With LDA, we obtain for tetragonal scheelite BiVO₄(001) (8.7 Å slab) an ionization potential (IP) of 7.48 eV.
Calculations on a neutral Hg interstitial in BaHg intermetallic [Pm-3m] (supercell of 32 atoms) with PBEsol yield a DOS near E_F (about ±0.4 eV) of 0.712 states/eV per atom.
Calculations on a two-dimensional crystal of Sn₃GeC₄ with PBE yield a formation energy per atom of 1.27 eV per atom.
Calculations on Mo₂As₃P [Cm] with optB88-vdW (remark: doubtful: it includes the strain energy of another functional's geometry) yield a mixing energy relative to MoP₂ and MoAs₂ in the C2/m structure of 0.867 meV atom⁻¹.
With HSE06@PBE, we obtain for wurtz-stannite Li₂CdGeO₄ a calculated E_g of 4.16 eV.
With optB88-vdW, we obtain for the (100) surface of CoPdGe [P4/nmm] (3.6 Å film) a WF of 4.70 eV.
Calculations on Sb₄Se₃Te₃(010) [C2/m] (4.2 Å slab) with HSE06 yield an E_vac − E_CBM of 3.50 eV.
Calculations on the (101) facet of LaMn₂Si₂ (lanthanum manganese silicide) [I4/mmm] (3.7 Å slab) with LDA yield a DOS near E_F (about ±0.2 eV) of 1.016 states/eV per atom, a spin polarisation near the Fermi level of -14.34 % and a largest atomic spin magnetic moment of 3.290 Bohr magnetons.